Simulation summary

AcOBr (space group P4/nmm), neutral O vacancy, 24-atom cell by DFT-HSE06 => theoretical widest gap near the Fermi level 3.818 eV, theoretical gap between filled and empty levels 1.548 eV